the (30-34)[1-210] symmetric tilt grain boundary in hcp Os | r2SCAN meta-GGA | shortest Os-Os distance 2.34 Å